Nb2O5 (space group C2) by HSE06 hybrid DFT → energy of formation -2.75 eV/atom; vs observed: Nb2O5 (high-temperature form, P2/m): formation enthalpy -454 kcal/mol (298 K)
C2O2Tl (space group C2/m, monoclinic) by r2SCAN meta-GGA → energy of formation -0.66 eV/atom